1. SrAuSbTe₃ in P2₁/m, #11, (0 1 0)-oriented surface, 6.6 Å film: DFT-PBEsol electron affinity (EA) 3.79 eV